Sn3CdSe4 (P4/mmm, No. 123) was studied in PET-MAD-S 1.6 (machine-learned potential), where its elastic stiffness constant C44 equals 14.61 GPa, its polycrystalline Poisson's ratio ν (Hill average) equals 0.299, its longitudinal acoustic velocity (polycrystalline average) equals 3.712 km s⁻¹, its polycrystalline transverse sound velocity equals 1.988 km s⁻¹ and its θD from the mean sound velocity equals 222.4 K.
Al2CuAsSe2 (I-4m2, No. 119) was studied in PET-OMat-S (machine-learned potential), where its elastic stiffness constant C44 equals 41.89 GPa, its polycrystalline Poisson's ratio ν (Hill average) equals 0.290, its longitudinal acoustic velocity (polycrystalline average) equals 5.009 km s⁻¹, its polycrystalline transverse sound velocity equals 2.726 km s⁻¹ and its θD from the mean sound velocity equals 320.1 K.